DFT (PBEsol) predicts that PdSn4 (space group Ccce, #68) has a density of states within about 0.2 eV of the Fermi level of 0.329 states/eV per atom. DFT (PBE) gives the (1 1 0) surface plane of roquesite (CuInS2) (film 3.9 angstroms in thickness) a surface energy of 0.32 J/m2. DFT (r2SCAN) predicts that B-site Pb (PbB) (site 3 of 5) in GaB5P3As3 (space group P3m1, #156) (substitution level 1/15) has a density of states within about 0.4 eV of the Fermi level of 0.083 states/eV per atom. DFT (PBEsol) predicts that GaAl4P5 (space group Imm2, #44) has a volume of 20.4 Å³/atom. PBE+D3 gives a defect stannite ZnIn2Se4(1 0 1) slab (space group I-42m, #121) (film 10.5 angstroms in thickness) an ionization energy of 5.74 eV. PBEsol+D3(BJ) gives Te-site Sb (SbTe) in AgAlTe2 (space group R-3m, #166) (substitution level 1/14) a density of states within about 0.4 eV of the Fermi level of 0.376 states/eV per atom. PET-OMat-S+D3(BJ) (machine-learned potential) gives Ge-site Sn (SnGe) in Co4GeSi3 (space group R3, #146) (substitution level 1/4) a substitution energy of 1.34 eV. DFT (PBEsol) gives a LiSbTe2(11-20) slab (space group P-3m1, #164) (film 8.5 angstroms in thickness) an ionization energy of 4.71 eV. DFT (PBEsol) gives SbAs4 (space group C2/m, #12) a density of states within about 0.4 eV of the Fermi level of 0.148 states/eV per atom. DFT (PBEsol) predicts that a TaTiC2(1 1 0) slab (space group P4/mmm, #123) (film 10.9 angstroms in thickness) has a mean distance to the nearest neighbour of 2.119 Å, a distance between the film's outermost nuclei of 8.829 Å and a shortest distance between two atoms of 2.047 Å. DFT (PBE) gives a GaAl2As3(11-20) slab (space group P3m1, #156) (film 6.0 angstroms in thickness) (remark: doubtful: it includes the strain energy of another functional's geometry) a surface energy of 0.74 J/m2. DFT (PBE) gives a sheet of WMoO6 (space group Pm) (1 layer) (remark: doubtful) an ionization energy of 8.15 eV. DFT (r2SCAN) gives Mg2Cd4Te5S (space group Cm, #8) a density of 4.946 g/cm³, a mean distance to the nearest neighbour of 2.689 Å, a lattice constant a of 7.816 Å, a lattice constant b of 13.59 Å, a lattice constant c of 7.815 Å and a β of the conventional cell of 109.1 °. DFT (PBEsol) predicts that CdSiCTe (space group R3m, #160) has a volume of 21.7 Å³/atom. PBE+D3 gives the neutral Si vacancy (VSi) (site 1 of 4) in SnSi4C5 (space group R3m, #160) (periodic cell with 30 atoms) a net spin moment of the cell of 0.002 μB and a largest spin moment on one atom of 0.001 μB. DFT (r2SCAN) predicts that the neutral Hf vacancy (VHf) in HfZrTiN3 (space group Imm2, #44) (30-atom simulation cell, with respect to the elemental phases) (remark: doubtful: it includes the strain energy of another functional's geometry) has a defect formation energy of 2.28 eV. DFT (LDA) gives a sheet of BiInS3 (remark: doubtful) an ionization energy of 6.41 eV. DFT (PBEsol) gives a neutral Pt antisite on the Ge site (PtGe) in PtGe2 (space group Pnnm, #58) (in the germanium-rich limit, using a cell of 24 atoms) a defect formation energy of 2.21 eV. MACE-MPA-0 (machine-learned potential) predicts that Al2AsSb (space group Cm, #8) has a bulk modulus of 62 GPa. DFT (r2SCAN) gives a Mg2Sc(10-10) slab (space group P63/mmc, #194) (film 8.3 angstroms in thickness) a theoretical band gap of 0.00 eV. DFT (PBE) predicts that MgSnBi2 (space group R3m) has a lattice constant a of 4.844 Å and a lattice constant c of 22.68 Å. Stillinger-Weber (force field) gives CdZnSeTe (space group P3m1, #156) a volume of 28.1 Å³/atom. DFT (LDA) predicts that the (001) surface of Mo (space group Im-3m) (6.3 Å film) (remark: doubtful: it includes the strain energy of another functional's geometry) has a surface energy of 3.63 J/m2. When Mo (Im-3m) is measured, the mean surface energy is 1.96 J/m² (solid-vapor, at the melting point). DFT (r2SCAN) gives Ga substituting for Mn in rhodochrosite (MnCO3) (space group R-3c) (1 in 8) a net spin moment of the cell of 4 μB and a largest spin moment on one atom of 4.554 μB. DFT (PBE) gives Ce substituting for Y in YIn2AlO6 (space group R3) (25% Ce) a net spin moment of the cell of 1 μB and a largest spin moment on one atom of 1.000 μB. MACE-MPA-0 (machine-learned potential) gives Pb3S2Se (space group I4/mmm, #139) an energy of formation of -0.55 eV/atom. DFT (PBE) predicts that a Mg2SnO4(0 1 0) slab (space group Pbam, #55) (film 14.7 angstroms in thickness) has an ionization energy of 6.83 eV. PET-OMat-S (machine-learned potential) gives TaNb3P2N2 (space group Pm, #6) a shear modulus (Hill average) of 100.0 GPa, a Young's modulus (Hill average) of 258.9 GPa, a highest zone-centre vibration of the computed cell of 601.0 cm⁻¹, a Poisson's ratio (Hill average) of 0.294, a longitudinal speed of sound in a polycrystal of 6.433 km/s and a transverse speed of sound in a polycrystal of 3.474 km/s. DFT (r2SCAN) gives N substituting for O (site 3 of 3) in Mg2Zn3O5 (space group Imm2) (20% N) a theoretical gap between filled and empty levels of 0.000 eV. PBE0@PBE gives the (10-10) surface of InAlO3 (space group P63/mmc) (8.5 Å film) an ionization energy of 7.36 eV. DFT (PBEsol) gives HfZrO4 (space group Pc, #7) a density of 8.351 g/cm³, a mean distance to the nearest neighbour of 2.060 Å, a lattice constant a of 5.048 Å, a lattice constant b of 5.026 Å, a lattice constant c of 5.231 Å and a β of the conventional cell of 90.19 °. RPBE predicts that the (110) surface of AlSb (space group F-43m) (4.4 Å film) has a surface energy of 0.37 J/m2.